low-density a-InGaZnO$_4$ model with ρ = 5.24 g·cm⁻³, O atom (bonded to 1 In, 1 Ga and 2 Zn at 1.89 to 2.21 Å), quenched sample no. 7, free of defects by HSE06 on r2SCAN geometries (remark: such values missed their lab check; a learned potential made the glass) -> ¹⁷O quadrupolar coupling constant C_Q 1.78 MHz